Simulation summary

Compound & Symmetry & Theory & Remark & B/G & Longitudinal sound velocity v$_L$ [km/s] & Shear wave velocity [km/s] & Average sound velocity [km/s] & T$_D$ [K] & Amorphous limit of the lattice thermal conductivity [W/mK] \\
\hline
tetragonal Bi$_2$Pd$_4$Ca & P4$_2$/mnm & r2SCAN & metallic, and in good metals electrons carry most of the heat & 4.16 & 3.53 & 1.50 & 1.70 & 184 & 0.48 \\